compound  symmetry  method  modulus of rigidity [GPa]  Young's modulus [GPa]
Cu₅Zn₄Al  P3̄m1  r2SCAN  46  124